DFT results

AgCuHgGeSe$_4$ (space group I$\bar{4}$) was studied in r2SCAN+rVV10, where its rms atomic displacement of silver per Cartesian direction at 0 K equals 0.056 Å, its rms atomic displacement of copper per Cartesian direction at 0 K equals 0.056 Å, its rms atomic displacement of mercury per Cartesian direction at 0 K equals 0.048 Å, its rms atomic displacement of germanium per Cartesian direction at 0 K equals 0.043 Å and its rms atomic displacement of selenium per Cartesian direction at 0 K equals 0.046 Å.